Calculated properties

## reaction of TaCl₅ with N₂H₄ to form Ta(NH₂NH)Cl₄ and HCl in the gas phase
ωB97X-D3(BJ) results
length of the reacting Ta–Cl bond in the first reactant: 2.27 Å
MBO of the reacting Ta–Cl bond in reactant 1: 1.22
q_Hirshfeld(Ta) in the first reactant: 0.61 e
length of the reacting H–N bond in the second reactant: 1.02 Å
H–N Mayer bond order in the second reactant (reacting bond): 0.99

## gaseous TaClBr2⁻, quartet, anion of: dibromochlorotantalum
ωB97X-D3(BJ) results
r(Ta-Cl): 2.378 Å
center-to-ligand Ta-Br separation: 2.527 Å
bromine–tantalum–bromine angle: 122 degrees
angle subtended at Ta by Br and Cl: 119 degrees

## gaseous TaClBr, name: bromochlorotantalum
ωB97X-D3(BJ) results
remark: a ground state's spin is unsure
r(Ta-Cl): 2.293 Å
r(Ta-Br): 2.438 Å
angle subtended at Ta by Br and Cl: 179 degrees

## gaseous TaClBr3, name: tribromochlorotantalum
ωB97X-D3(BJ) results
r(Ta-Cl): 2.271 Å
center-to-ligand Ta-Br separation: 2.415 Å
smallest bromine–tantalum–bromine angle: 105 degrees
θ_max(Br–Ta–Br): 118 degrees
smallest angle between Ta–Br and Ta–Cl bonds at the same Ta atom: 105 degrees
widest Br–Ta–Cl angle: 120 degrees

## gaseous TaCl, name: tantalum monochloride
ωB97X-D3(BJ) results
remark: a ground state's spin is unsure
r(Ta-Cl): 2.254 Å

## intermediate of the gas-phase abstraction Ta(CH3)3Cl2 + SiH3 → Ta(CH3)3Cl + SiH3Cl, doublet, with both the old and the new bonds
ωB97X-D3(BJ) results
Ta–Cl separation for the bond that undergoes scission in the reaction: 2.54 Å
MBO(Ta–Cl) for the bond broken during the reaction: 0.57
Si–Cl separation for the bond created by the reaction: 2.33 Å
silicon-chlorine bond order from Mayer analysis for the bond that the reaction forms: 0.61